DFT results

When hexagonal Ca3IrAl3Si2 [P-62m] is calculated with r2SCAN+rVV10, the calculated band-gap energy is 0.00 eV.